reaction HCl* → Cl* + H* on Al-terminated D023-ZrAl3(110) / harmonic transition-state theory on rev-vdW-DF2 (remark: this method missed its lab check on barriers) / log10(k1/s⁻¹), forward step, T = 200 °C 11.8 / log10(k1/s⁻¹), forward step, T = 300 °C 11.7 / log10(k1/s⁻¹), forward step, T = 400 °C 11.7 / log10 of the reverse rate constant in s⁻¹ at 300 °C, per site at unit coverages -2.9 / log10 of the reaction probability per incident gas molecule at 300 °C -0.2
reaction Ti(N(CH3)2)3(Cp)* → Ti(N(CH3)2)2(Cp)* + N(CH3)2* on Si-terminated C54-TiSi2(111) precovered with 13.2 H per nm², simulation cell of 1.82 nm² in the surface plane / harmonic transition-state theory on r2SCAN+rVV10//rev-vdW-DF2 (remark: the same calculation in rev-vdW-DF2 missed its lab check on clean surfaces' barriers; the surface itself rearranges; the layer rearranges into a lower form than its reference; counts from the reactant's rearranged layer; the top may be too high, as its layer is in a higher form than the reactant's; the search may have missed a lower arrangement of the layer; may include a further rebuilding of the surface; may be too fast, as any rise to the separated fragments isn't counted) / log10(k1/s⁻¹), forward step, T = 200 °C 1.2 / log10(k1/s⁻¹), forward step, T = 300 °C 3.0 / log10(k1/s⁻¹), forward step, T = 400 °C 4.2
SiHI(a) → SiH(a) + I(a) on the Si-terminated (110) face of Mo5Si3 / harmonic transition-state theory on r2SCAN+rVV10//rev-vdW-DF2 (remark: the same calculation in rev-vdW-DF2 missed its lab check on barriers) / log10(k1/s⁻¹), forward step, T = 200 °C 9.3 / log10(k1/s⁻¹), forward step, T = 300 °C 9.8 / log10(k1/s⁻¹), forward step, T = 400 °C 10.2 / log10 of the reverse rate constant in s⁻¹ at 300 °C, per site at unit coverages 3.7
dissociation of adsorbed PF into adsorbed F and P on Rh(100) / harmonic transition-state theory on RPBE//rev-vdW-DF2 / log10(k1/s⁻¹), forward step, T = 200 °C -1.8 / log10(k1/s⁻¹), forward step, T = 300 °C 0.8 / log10(k1/s⁻¹), forward step, T = 400 °C 2.6 / log10 of the reverse rate constant in s⁻¹ at 300 °C, per site at unit coverages 5.2
reaction Sc(Me-amd)3* + H* → Sc(Me-amd)2* + HMe-amd* on Sc/Si-terminated ScSi(010) (axes c < a < b), HMe-amd: N,N'-dimethylacetamidine, Me-amd: N,N'-dimethylacetamidinate / harmonic transition-state theory on optB88-vdW//rev-vdW-DF2 (remark: the same calculation in rev-vdW-DF2 missed its lab check on barriers; the saddle is only one stage's, and another may be higher; DFT didn't follow the whole path) / log₁₀(k1/s⁻¹), forward step, per site with θ = 1 for each adsorbed reactant, T = 200 °C -4.4 / log₁₀(k1/s⁻¹), forward step, per site with θ = 1 for each adsorbed reactant, T = 300 °C -1.3 / log₁₀(k1/s⁻¹), forward step, per site with θ = 1 for each adsorbed reactant, T = 400 °C 0.8 / log10 of the reverse rate constant in s⁻¹ at 300 °C, per site at unit coverages 4.2
reaction Ru(hfac)2(CO)2* → Ru(hfac)2(CO)* + CO* on Ru(0001) precovered with 12.6 Si per nm², 1.59 nm² cell, hfac: hexafluoroacetylacetonate / harmonic transition-state theory on r2SCAN+rVV10//rev-vdW-DF2 (remark: the same calculation in rev-vdW-DF2 missed its lab check on clean surfaces' barriers; an adsorbed state may be short-lived; the layer has a lower arrangement that the search missed; the surface itself rearranges; the search may have missed a lower arrangement of the layer; may be too fast, as any rise to the separated fragments isn't counted) / log10(k1/s⁻¹), forward step, T = 200 °C 1.3 / log10(k1/s⁻¹), forward step, T = 300 °C 3.3 / log10(k1/s⁻¹), forward step, T = 400 °C 4.7
the reaction Al(CH3)2Cl* → Al(CH3)2* + Cl* on Al/Ni-terminated NiAl(110) precovered with 2.4 acac per nm², 1.64 nm² cell, acac: acetylacetonate / harmonic transition-state theory on rev-vdW-DF2 (remark: this method missed its lab check on clean surfaces' barriers; the saddle has no imaginary mode on a rigid slab; may be too fast, as any rise to the separated fragments isn't counted) / log10(k1/s⁻¹), forward step, T = 200 °C 12.6 / log10(k1/s⁻¹), forward step, T = 300 °C 12.6 / log10(k1/s⁻¹), forward step, T = 400 °C 12.6 / log10 of the reactive sticking coefficient at 300 °C, neglecting site blocking by the layer 0.0
elementary step MoOCl4* → MoOCl3* + Cl* on Si-terminated MoSi2(112) (tetragonal phase) at an initial Cl* coverage of 6.5 nm⁻², simulation cell of 1.24 nm² in the surface plane / harmonic transition-state theory on r2SCAN+rVV10//rev-vdW-DF2 (remark: the same calculation in rev-vdW-DF2 missed its lab check on clean surfaces' barriers; the surface itself rearranges; the layer rearranges into a higher form than its reference, and a lower one may exist; an adsorbed state may be short-lived; the saddle has no imaginary mode on a rigid slab; may include a further rebuilding of the surface; may be too fast, as any rise to the separated fragments isn't counted) / log10(k1/s⁻¹), forward step, T = 200 °C 3.4 / log10(k1/s⁻¹), forward step, T = 300 °C 4.6 / log10(k1/s⁻¹), forward step, T = 400 °C 5.4
the reaction Al(N(CH3)2)(hfac)* → Al(N(CH3)2)* + hfac* on Al/Cu-terminated η2-CuAl(001) (axes b < c < a), hfac: hexafluoroacetylacetonate / harmonic transition-state theory on optB88-vdW//rev-vdW-DF2 (remark: the same calculation in rev-vdW-DF2 missed its lab check on barriers; the barrier may be too low, as DFT didn't follow the whole path) / log10(k1/s⁻¹), forward step, T = 200 °C -0.7 / log10(k1/s⁻¹), forward step, T = 300 °C 1.8 / log10(k1/s⁻¹), forward step, T = 400 °C 3.6 / log10 of the reverse rate constant in s⁻¹ at 300 °C, per site at unit coverages 7.5
CoCl2(ad) → CoCl(ad) + Cl(ad) on Al/Co-terminated CoAl(110) precovered with CH3CH(CH2)CH3 at 3.3 × 10¹⁴ cm⁻², simulation cell of 0.91 nm² in the surface plane / harmonic transition-state theory on RPBE//rev-vdW-DF2 (remark: the saddle has no imaginary mode on a rigid slab; the barrier may be too low, as DFT didn't follow the whole path) / log10(k1/s⁻¹), forward step, T = 200 °C 11.5 / log10(k1/s⁻¹), forward step, T = 300 °C 11.7 / log10(k1/s⁻¹), forward step, T = 400 °C 11.8 / log10 of the reverse rate constant in s⁻¹ at 300 °C, per site at unit coverages 0.9 / log10 of the reactive sticking coefficient at 300 °C, neglecting site blocking by the layer 0.0
elementary step Al(CH3CH(CH2)CH3)3Cl* → Al(CH3CH(CH2)CH3)3* + Cl* over the Al–Ir-terminated (110) surface of IrAl / harmonic transition-state theory on RPBE//rev-vdW-DF2 (remark: a bond is so stretched that an adsorbate may be little more than its pieces; the saddle has no imaginary mode on a rigid slab; the barrier may be too low, as DFT didn't follow the whole path) / log10(k1/s⁻¹), forward step, T = 200 °C 9.1 / log10(k1/s⁻¹), forward step, T = 300 °C 9.8 / log10(k1/s⁻¹), forward step, T = 400 °C 10.3
metal–ligand bond cleavage on Ir(111) (Ir(cyclo[C(CHCH3)CHCHCHCH])(chd)* → Ir(chd)* + cyclo[C(CHCH3)CHCHCHCH]*), chd: 1,3-cyclohexadiene / harmonic transition-state theory on r2SCAN+rVV10//rev-vdW-DF2 (remark: the same calculation in rev-vdW-DF2 missed its lab check on barriers; an adsorbate's ring lies on the surface, and has nearly left its metal) / log10(k1/s⁻¹), forward step, T = 200 °C 7.5 / log10(k1/s⁻¹), forward step, T = 300 °C 8.7 / log10(k1/s⁻¹), forward step, T = 400 °C 9.5
the reaction CHNH* → CNH* + H* on Al/Ru-terminated RuAl(110) / harmonic transition-state theory on r2SCAN+rVV10//rev-vdW-DF2 (remark: the same calculation in rev-vdW-DF2 missed its lab check on barriers; the slab's lower magnetic state isn't used) / log10(k1/s⁻¹), forward step, T = 200 °C 8.1 / log10(k1/s⁻¹), forward step, T = 300 °C 9.2 / log10(k1/s⁻¹), forward step, T = 400 °C 10.1 / log10 of the reverse rate constant in s⁻¹ at 300 °C, per site at unit coverages 6.0
CH3C(O)CHC(CH2)O* → CH3CCHC(CH2)O* + O* on Al/Cu-terminated θ-CuAl2(101) / harmonic transition-state theory on optB88-vdW//rev-vdW-DF2 (remark: the same calculation in rev-vdW-DF2 missed its lab check on barriers) / log10(k1/s⁻¹), forward step, T = 200 °C 7.6 / log10(k1/s⁻¹), forward step, T = 300 °C 8.5 / log10(k1/s⁻¹), forward step, T = 400 °C 9.1 / log10 of the reverse rate constant in s⁻¹ at 300 °C, per site at unit coverages -0.8
C2H2(ads) → 2 CH(ads) on Ni2Al3(10-11) with Al termination / harmonic transition-state theory on RPBE//rev-vdW-DF2 / log10(k1/s⁻¹), forward step, T = 200 °C -6.9 / log10(k1/s⁻¹), forward step, T = 300 °C -3.4 / log10(k1/s⁻¹), forward step, T = 400 °C -0.9 / log10 of the reverse rate constant in s⁻¹ at 300 °C, per site at unit coverages -16.4 / log10 of the reaction probability per incident gas molecule at 300 °C -0.8
reaction SiH3N(CH3)2* → N(CH3)2* + SiH3* on Si-terminated CoSi2(111) precovered with 4.0 (Cp) per nm², simulation cell of 1.49 nm² in the surface plane / harmonic transition-state theory on optB88-vdW//rev-vdW-DF2 (remark: the same calculation in rev-vdW-DF2 missed its lab check on clean surfaces' barriers; an adsorbed state may be short-lived; the layer has a lower arrangement that the search missed; the barrier may be too high, as the path starts above the reactants' lowest state; the barrier may be too low, as DFT didn't follow the whole path; may be too fast, as any rise to the separated fragments isn't counted) / log10(k1/s⁻¹), forward step, T = 200 °C -14.0 / log10(k1/s⁻¹), forward step, T = 300 °C -9.3 / log10(k1/s⁻¹), forward step, T = 400 °C -6.1
reaction PtCl2(CO)2* + H* → PtCl(CO)2* + HCl* on Si-terminated PtSi(011) (axes b < a < c) precovered with 2.5 H per nm², simulation cell of 1.58 nm² in the surface plane / harmonic transition-state theory on rev-vdW-DF2 (remark: this method missed its lab check on clean surfaces' barriers; a pose with a barely broken bond is lower; an adsorbed state may be short-lived; it may split as it lands; the barrier may be too high, as the path starts above the reactants' lowest state; may be too fast, as any rise to the separated fragments isn't counted) / log₁₀(k1/s⁻¹), forward step, per site with θ = 1 for each adsorbed reactant, T = 200 °C 2.7 / log₁₀(k1/s⁻¹), forward step, per site with θ = 1 for each adsorbed reactant, T = 300 °C 4.5 / log₁₀(k1/s⁻¹), forward step, per site with θ = 1 for each adsorbed reactant, T = 400 °C 5.7
*CH2C(O)CHCHCHCH → *CH2C(O)CHCHCHC + *H over Pt(111) / harmonic transition-state theory on RPBE//rev-vdW-DF2 / log10(k1/s⁻¹), forward step, T = 200 °C 2.8 / log10(k1/s⁻¹), forward step, T = 300 °C 4.7 / log10(k1/s⁻¹), forward step, T = 400 °C 6.0 / log10 of the reverse rate constant in s⁻¹ at 300 °C, per site at unit coverages 7.0
Me-amd loss from adsorbed Al(Me-amd)(CH3)2 on Co(0001), giving adsorbed Al(CH3)2 and adsorbed Me-amd, Me-amd: N,N'-dimethylacetamidinate / harmonic transition-state theory on RPBE//rev-vdW-DF2 (remark: the reactant is unbound in this method, so this means little) / log10(k1/s⁻¹), forward step, T = 200 °C 9.7 / log10(k1/s⁻¹), forward step, T = 300 °C 10.3 / log10(k1/s⁻¹), forward step, T = 400 °C 10.7
dissociation of adsorbed Cp into adsorbed cyclo[CCHCHCHCH] and an adsorbed H atom on Cu(111) / harmonic transition-state theory on optB88-vdW//rev-vdW-DF2 (remark: the same calculation in rev-vdW-DF2 missed its lab check on barriers) / log10(k1/s⁻¹), forward step, T = 200 °C -5.9 / log10(k1/s⁻¹), forward step, T = 300 °C -2.6 / log10(k1/s⁻¹), forward step, T = 400 °C -0.3 / log10 of the reverse rate constant in s⁻¹ at 300 °C, per site at unit coverages 7.3
reaction Hf(NH3)Cp2Cl2* → Hf(NH2)Cp2Cl2* + H* on Hf/N-terminated HfN(100) / harmonic transition-state theory on r2SCAN+rVV10//rev-vdW-DF2 (remark: the same calculation in rev-vdW-DF2 missed its lab check on barriers; the barrier may be far too high, as the path may not begin at the reactant's lowest pose; only an estimate, as no saddle converged) / log10(k1/s⁻¹), forward step, T = 200 °C 8.1 / log10(k1/s⁻¹), forward step, T = 300 °C 9.0 / log10(k1/s⁻¹), forward step, T = 400 °C 9.5
reaction Ni(dmap)2* → Ni(CH3N(CH3)CH2C(CH3)O)(dmap)* + H* on Ni(111), dmap: 1-dimethylamino-2-propoxide / harmonic transition-state theory on rev-vdW-DF2 (remark: this method missed its lab check on barriers) / log10(k1/s⁻¹), forward step, T = 200 °C 7.4 / log10(k1/s⁻¹), forward step, T = 300 °C 8.6 / log10(k1/s⁻¹), forward step, T = 400 °C 9.5 / log10 of the reverse rate constant in s⁻¹ at 300 °C, per site at unit coverages 4.6 / log10 of the reaction probability per incident gas molecule at 300 °C 0.0
Si3H8(a) → SiH3SiH2(a) + SiH3(a) on Si-terminated NbSi2(10-12) with 7.8 adsorbed CH3O per nm², simulation cell of 1.53 nm² in the surface plane / harmonic transition-state theory on RPBE//rev-vdW-DF2 (remark: the surface itself rearranges; an adsorbed state may be short-lived; it may split as it lands; only an estimate, as no saddle converged; the reactant is unbound in this method, so this means little) / log10(k1/s⁻¹), forward step, T = 200 °C -15.7 / log10(k1/s⁻¹), forward step, T = 300 °C -11.3 / log10(k1/s⁻¹), forward step, T = 400 °C -8.1
SiF2CH3(ads) → SiFCH3(ads) + F(ads) on Ti5Si3(0001) with mixed Si/Ti termination / harmonic transition-state theory on RPBE//rev-vdW-DF2 (remark: the program warned about an electronic state) / log10(k1/s⁻¹), forward step, T = 200 °C 1.2 / log10(k1/s⁻¹), forward step, T = 300 °C 3.2 / log10(k1/s⁻¹), forward step, T = 400 °C 4.6 / log10 of the reverse rate constant in s⁻¹ at 300 °C, per site at unit coverages -0.3
HfSi(210) surface step from NH3* + I* to NH2* + HI* (reaction on the Si-terminated slab, bulk cell b < c < a) / harmonic transition-state theory on optB88-vdW//rev-vdW-DF2 (remark: the same calculation in rev-vdW-DF2 missed its lab check on barriers; a lower minimum lies just before the saddle) / log₁₀(k1/s⁻¹), forward step, per site with θ = 1 for each adsorbed reactant, T = 200 °C -3.7 / log₁₀(k1/s⁻¹), forward step, per site with θ = 1 for each adsorbed reactant, T = 300 °C -0.8 / log₁₀(k1/s⁻¹), forward step, per site with θ = 1 for each adsorbed reactant, T = 400 °C 1.3
bond scission in adsorbed CH3C yielding CH2C* + H* on the Ni/Si termination of NiSi(010) (Miller indices for b < a < c) / harmonic transition-state theory on RPBE//rev-vdW-DF2 / log10(k1/s⁻¹), forward step, T = 200 °C 5.9 / log10(k1/s⁻¹), forward step, T = 300 °C 7.0 / log10(k1/s⁻¹), forward step, T = 400 °C 7.8 / log10 of the reverse rate constant in s⁻¹ at 300 °C, per site at unit coverages 6.4
WOCl4* → WCl4* + O* on W-precovered, Si-terminated tetragonal WSi2(112) (18.5 W/nm²), simulation cell of 1.24 nm² in the surface plane / harmonic transition-state theory on RPBE//rev-vdW-DF2 (remark: an adsorbed state may be short-lived; it may split as it lands; the barrier may be far too high, as the path may not begin at the reactant's lowest pose; the saddle has no imaginary mode on a rigid slab; the layer is metastable; may be too fast, as any rise to the separated fragments isn't counted; further bonds break past the saddle) / log10(k1/s⁻¹), forward step, T = 200 °C 7.1 / log10(k1/s⁻¹), forward step, T = 300 °C 8.1 / log10(k1/s⁻¹), forward step, T = 400 °C 8.8
Mo–Br bond cleavage in adsorbed MoBr on Mo(111), leaving Mo* and Br* / harmonic transition-state theory on rev-vdW-DF2 (remark: this method missed its lab check on barriers; only an estimate, as no saddle converged) / log10(k1/s⁻¹), forward step, T = 200 °C 9.4 / log10(k1/s⁻¹), forward step, T = 300 °C 9.9 / log10(k1/s⁻¹), forward step, T = 400 °C 10.3 / log10 of the reverse rate constant in s⁻¹ at 300 °C, per site at unit coverages 9.9